{"formula": "Na₂RbSbO₄", "sg": "I-42m", "xc": "r2SCAN", "calculated bandgap [eV]": 3.35}
{"formula": "Fe2P-type NiCoP", "xc": "r2SCAN", "V/N [Å3/atom]": 10.5}
{"formula": "Hf-Zr-Ti-Sn compound Hf₄ZrTiSn₂", "sg": "I4/mmm", "xc": "PBEsol", "single-crystal elastic constant C33 [GPa]": 147.4, "single-crystal elastic constant C44 [GPa]": 85.94, "highest Γ-point phonon frequency of the simulation cell [cm⁻¹]": 194.2, "excess enthalpy over a mechanical mixture of I4/mmm Zr₅TiSn₂ and I4/mmm Hf₅TiSn₂ [meV atom⁻¹]": 4.298, "Poisson's ratio (Hill)": 0.326, "vL (polycrystal) [km s⁻¹]": 4.031}
{"formula": "strontium aluminum iron oxide (Sr₆AlFeO₂)", "sg": "Fm-3m", "xc": "PBEsol", "remark": "doubtful", "V/N [Å3/atom]": 26.2}
{"formula": "Nb3Mo2Rh", "sg": "P4/mmm", "xc": "HSE06", "calculated bandgap [eV]": 0.00}
{"formula": "TiRuW2N4", "sg": "Pmm2", "case": "on the lattice of TiNbW2N4", "xc": "PBEsol", "electronic density of states near the Fermi level (within about 0.2 eV) [states/eV per atom]": 0.514}
{"formula": "hafnium sulfide (HfS₃)", "sg": "P2₁/m", "experiment": "optical gap = 1.95 eV (ZrSe3 type, diffuse reflectance spectroscopy)", "xc": "SOGGA11-X", "calculated bandgap [eV]": 3.68}
{"formula": "molybdenum ruthenium rhodium silicide (Mo₂Ru₃RhSi₂)", "sg": "I4mm", "xc": "PET-OMat-S (machine-learned potential)", "bulk modulus B0 [GPa]": 255}
{"formula": "InB₄As₂P₃", "sg": "R3m", "xc": "r2SCAN", "frequency of the lowest Γ-point optical mode (negative values denote imaginary frequencies) [cm⁻¹]": 26.84}
{"formula": "Si₂Ge₃", "sg": "Imma", "xc": "PBEsol", "frequency of the lowest Γ-point optical mode (negative values denote imaginary frequencies) [cm⁻¹]": 65.27, "lattice thermal conductivity at 300 K, averaged over x, y and z [W/m-K]": 41.66, "lattice thermal conductivity (κxx + κyy + κzz)/3 at 300 K with one isotope per element [W/m-K]": 48.44}
{"formula": "Zn2Sn2GeO8", "sg": "C2", "xc": "r2SCAN", "highest Γ-point phonon frequency of the simulation cell [cm⁻¹]": 700.9}
{"formula": "Ti4IrAg", "sg": "P4/mmm", "xc": "PBEsol", "single-crystal elastic constant C33 [GPa]": 178.8, "single-crystal elastic constant C44 [GPa]": 96.00, "polarization-averaged intraband plasma energy [eV]": 3.424, "ωp (basal plane) [eV]": 3.670, "ħω_p,c [eV]": 2.869, "directionally averaged resistivity–mean free path product [10⁻¹⁶ Ω m²]": 15.88}
{"formula": "Pb2CdSnTe4", "sg": "R3m", "xc": "r2SCAN", "V/N [Å3/atom]": 32.5}
{"formula": "La-Y-Cd compound LaYCd₂", "sg": "Fm-3m", "xc": "PET-OMat-S (machine-learned potential)", "remark": "without LO-TO splitting", "ω_max(Γ) [cm⁻¹]": 113}
{"formula": "Ba2Lu2O5", "sg": "P4/mmm", "case": "+3% biaxial strain in the (001) plane, other dimensions held", "xc": "DSH+SOC", "calculated Eg (direct) [eV]": 4.661}
{"formula": "cadmium manganese sulfide (Cd₂MnS₃)", "sg": "P6₃mc", "case": "(11-20) in-plane biaxial strain of +3%", "xc": "r2SCAN", "remark": "not the ground state", "V/N [Å3/atom]": 25.0}